Task: estimate the transition-state theory on optB88-vdW//r²SCAN+rVV10 result for the reaction [C6H5FN]* + Ru(tmm)(CO)3 → [C6H5FN]Ru(tmm)(CO)2* + CO (Ru(tmm)(CO)3 = tricarbonyl(trimethylenemethane)ruthenium) at a full inhibitor layer of FC6H4NH2 (bound by FC6H4NH2 → C6H5NF* + ½ H2; 2.5 per nm²) on bare Ru(0001) (1.57 nm² cell, gas at 10 Pa) (remark: not checked against measurements; an unconfirmed saddle; with estimated vibrations).
Answer: log10 of the net rate per site in s⁻¹, ignoring competing reactions (150 °C) -9.3, log10 of the net rate per site in s⁻¹, ignoring competing reactions (250 °C) -7.8 and log10 of the net rate per site in s⁻¹, ignoring competing reactions (350 °C) -6.7

Q: What does transition-state theory on optB88-vdW//r²SCAN+rVV10 give for the reaction MoCl5 → MoCl4* + Cl* at a full inhibitor layer of octylphosphonic acid (bound by OctPO3H2 → PC8H18O3* + ½ H2; 5.9 per nm²) on clean (110) surface of molybdenum (1.54 nm² cell, gas at 10 Pa) (remark: not checked against measurements; from a constrained structure, not a true saddle; the adsorbed precursor is ionized, so this holds only at about one per cell; the final products' energy is unknown; with estimated vibrations)?
A: The log10 of the net rate per site in s⁻¹, ignoring competing reactions (250 °C) is -73.3, the log10 of the net rate per site in s⁻¹, ignoring competing reactions (400 °C) is -57.3 and the log10 of the net rate per site in s⁻¹, ignoring competing reactions (550 °C) is -47.0.

Task: estimate the transition-state theory on optB88-vdW//r²SCAN+rVV10 result for the reaction Hf(NMe2)4 → C8H23HfN4* + H* (by C-H scission; Hf(NMe2)4 = tetrakis(dimethylamido)hafnium) at a full inhibitor layer of phenol (bound by phenol → C6H5O* + ½ H2; 2.7 per nm²), less one molecule per cell, on bare W(110) (1.48 nm² cell, gas at 10 Pa) (remark: not checked against measurements; an unconfirmed saddle; assumes that the H is carried off; its electronic state is in doubt; with estimated vibrations).
Answer: log10 of the net rate per site in s⁻¹, ignoring competing reactions (150 °C) -0.3, log10 of the net rate per site in s⁻¹, ignoring competing reactions (250 °C) -1.6 and log10 of the net rate per site in s⁻¹, ignoring competing reactions (350 °C) -2.4

Task: estimate the transition-state theory on optB88-vdW//r²SCAN+rVV10 result for the reaction [C6H4N3]* + Hf(NMe2)4 → NMe2* + [C6H4N3]Hf(NMe2)3* (Hf(NMe2)4 = tetrakis(dimethylamido)hafnium) at a full inhibitor layer of benzotriazole (bound by benzotriazole + OH* → C6H4N3* + H2O; 4.2 per nm²) on amorphous HfO$_{2}$ with 6.7 OH/nm² (1.19 nm² cell, gas at 10 Pa) (remark: not checked against measurements; a product has no bond to the surface, and might desorb; from a constrained structure, not a true saddle; one patch of a glass that a learned potential made; with estimated vibrations).
Answer: log10 of the net rate per site in s⁻¹, ignoring competing reactions (150 °C) -25.1, log10 of the net rate per site in s⁻¹, ignoring competing reactions (250 °C) -21.8 and log10 of the net rate per site in s⁻¹, ignoring competing reactions (350 °C) -19.5

Q: What does transition-state theory on rev-vdW-DF2//r²SCAN+rVV10 give for the reaction [CH3S]* + Mo(CO)6 → [CH3S]Mo(CO)5* + CO at a full inhibitor layer of methanethiol (bound by MeSH → CH3S* + ½ H2; 6.2 per nm²), less one molecule per cell, on bare TiN(100) (1.78 nm² cell, gas at 10 Pa) (remark: not checked against measurements; with estimated vibrations)?
A: The log10 of the net rate per site in s⁻¹, ignoring competing reactions (150 °C) is -17.5, the log10 of the net rate per site in s⁻¹, ignoring competing reactions (250 °C) is -14.5 and the log10 of the net rate per site in s⁻¹, ignoring competing reactions (350 °C) is -12.5.

Task: estimate the transition-state theory on rev-vdW-DF2//r²SCAN+rVV10 result for the reaction MoOCl4 → MoOCl3* + Cl* (opening one of the surface's Si-O bonds) on Cl-covered α-cristobalite SiO$_{2}$(101) (Cl coverage 4.9 nm⁻²) (1.63 nm² cell, gas at 10 Pa) (remark: this method missed its lab check on sticking probabilities; a lower path may exist; the product can fall back, so it assumes a further step that takes 1 s; with estimated vibrations).
Answer: log10 of the net rate per site in s⁻¹, ignoring competing reactions (150 °C) -38.4, log10 of the net rate per site in s⁻¹, ignoring competing reactions (250 °C) -31.3, log10 of the net rate per site in s⁻¹, ignoring competing reactions (350 °C) -27.2 and log10 of the net rate per site in s⁻¹, ignoring competing reactions (450 °C) -25.2

Task: estimate the transition-state theory on optB88-vdW//r²SCAN+rVV10 result for the reaction [C2H4S2]H* + HfCl4 → [C2H4S2]HfCl3* + HCl at a full inhibitor layer of 1,2-ethanedithiol (bound by ethanedithiol → C2H5S2* + ½ H2; 6.1 per nm²) on clean (111) surface of copper (1.48 nm² cell, gas at 10 Pa) (remark: not checked against measurements; an unconfirmed saddle; the separated products may be too high; with estimated vibrations).
Answer: log10 of the net rate per site in s⁻¹, ignoring competing reactions (150 °C) -0.9, log10 of the net rate per site in s⁻¹, ignoring competing reactions (250 °C) -0.7 and log10 of the net rate per site in s⁻¹, ignoring competing reactions (350 °C) -0.6